Computed values

* L10 PdZn (space group P4/mmm): r2SCAN (remark: without LO-TO splitting) highest Γ-point phonon frequency 205 cm^-1
* Cu4HfSe4 (space group I-42m): r2SCAN (remark: without LO-TO splitting) highest Γ-point phonon frequency 265 cm^-1
* SrCaMnS<sub>3</sub> (space group Cmcm, #63): r2SCAN (remark: without LO-TO splitting) highest Γ-point phonon frequency 330 cm^-1
* Mn5CrO12 (space group C2/m): r²SCAN+U+rVV10 (remark: without LO-TO splitting) highest Γ-point phonon frequency 650 cm^-1